Simulation summary

According to rMGGAC, AgBGe4N4 (space group P-43m) has an electron effective mass m* of 0.50 m_0.
According to MACE-MPA-0 (machine-learned potential), Cu2LuMg (space group #225) has a volume per atom of 17.8 Å³/atom.
At the mBEEF level, Ca8Pd5AuZn2 (space group Fmm2) (Fmm2 order with 33% unlike pairs) (remark: doubtful: it includes the strain energy of another functional's geometry) shows an enthalpy of formation of -0.66 eV/atom.
According to HSE06 hybrid DFT, CuNi5 (space group #187) ((0001) in-plane biaxial strain of +0.75%) has a theoretical E_gap of 0.00 eV.
According to r2SCAN+D3(BJ), Ta2SiSeTe (space group P3m1) has a C33 of 69.87 GPa, a C44 of 18.95 GPa and a VRH Poisson's ratio of 0.246.
At the vdW-DF2 level, Ta2Ru5Co (space group P4/mmm) shows a theoretical E_gap of 0.00 eV.
According to GGA-PBEsol, ZnHg2La (space group #225) has a ρ of 10.85 g/cm³, an average nearest-neighbour interatomic distance of 3.110 angstrom, a cell parameter a of 7.183 angstrom and an average nearest-neighbor distance at the 8-coordinate Zn site of 3.110 angstrom.
According to r2SCAN meta-GGA, Ni6Co2FeMn3 (space group #25) (remark: doubtful: the cell isn't fully relaxed) has a volume per atom of 11.5 Å³/atom.
At the r2SCAN meta-GGA level, TiMnSb2 (space group #164) shows a theoretical E_gap of 0.00 eV.
According to GGA-PBEsol, InGaZnO4 (space group R3m) (remark: doubtful) has a one-third of the trace of the high-frequency dielectric tensor of 4.598 and a directionally averaged long-wavelength refractive index of 2.144. Measurements on InGaZnO4 (phase not stated) find an electronic permittivity of 3.6.
According to SevenNet-l3i5 (machine-learned potential), SrRuO3 (space group P63/mmc) has a lowest zone-center optical phonon frequency (negative if imaginary) of -151.6 cm⁻¹.
According to BEEF-vdW, ZrPt2Ge3 (space group I4/mmm) has a density of states N(E) averaged over approximately EF ± 0.4 eV of 0.391 states/eV per atom.